When Sn_Ga at the Pt(311)/GaN(10-10) interface (2.02×10¹⁴ atoms/cm²) is calculated with DFT (r2SCAN) (remark: a lone dopant may differ; an idealized interface; this method failed its lab check on Si and Ge), the Schottky barrier height for electrons is 1.18 eV and the Schottky barrier height for holes is 1.18 eV.

When C2/c Ta₂O₅(100)/Fm-3m Pt(111) is calculated with r2SCAN+rVV10 (remark: this method missed its lab check), the normal component of the film's electronic dielectric tensor is 5.12.